Simulation summary

| compound | space group | case | functional | remark | ΔE$_{ads}$ of OH at the RPA level [eV] |
|---|---|---|---|---|---|
| SrCu$_{2}$O$_{4}$(001) | I4$_{1}$/a | sites: 1 | RPA, on RPBE's structures | relaxed again to a volume 8% larger than its try's | 1.39 |
| GaCrO$_{3}$(100) | C2/m | sites: 1 | RPA, on RPBE's structures | - | 0.76 |
| Au$_{2}$Ge$_{5}$(001) | Pmma | sites: 1 | RPA, on RPBE's structures | - | 0.75 |
| anatase TiO$_{2}$(101) | - | sites: 1 | the study of adsorption in the RPA (on RPBE's orbitals and r2SCAN's structures) | - | 2.49 |
| Zr2Cu2As3 | R-3m | (0001) surface, sites: 1 | RPA, on RPBE's structures | - | 1.07 |